Formula & Symmetry & Method & Remark & net magnetization [μB/atom] \\
\hline
K2CaSiO4 & I-4, no. 82 & DFT-r2SCAN & - & 0.0 \\
Ga3AsSe2 & P3m1, no. 156 & r²SCAN+D4 & - & 0.0 \\
Sc2NSe & P63/mmc, no. 194 & DFT-r2SCAN & - & 0.0 \\
double perovskite Sr2SmTaO6 & - & DFT-r2SCAN & 4f moments left out & 0.0 \\
Hg3GeF6 & P2/m, no. 10 & rev-vdW-DF2 & - & 0.0 \\
Hg3GeSeS4 & P1, no. 1 & DFT-r2SCAN & - & 0.0 \\
Ag3PS4 & Pmn21, no. 31 & DFT-r2SCAN & - & 0.0 \\
AcNiSi3 & I4mm, no. 107 & DFT-r2SCAN & - & 0.0 \\
Mg2Ni & I4/mcm, no. 140 & DFT-r2SCAN & - & 0.0 \\
LiYSe2 & Cm, no. 8 & DFT-r2SCAN & - & 0.0 \\
Ca4LaN3 & R-3m, no. 166 & DFT-r2SCAN & - & 0.0 \\
KBaP & P63/mmc & r²SCAN+rVV10 & - & 0.0 \\
NaZn4N3 & P-3m1, no. 164 & DFT-r2SCAN & - & 0.0 \\
Ta2Ni2H3 & P-4m2, no. 115 & DFT-r2SCAN & - & 0.0 \\
NbS2ICl & P-1 & rev-vdW-DF2 & - & 0.0 \\
Cs3K9O4I4 & P4/mmm, no. 123 & r²SCAN+rVV10 & - & 0.0 \\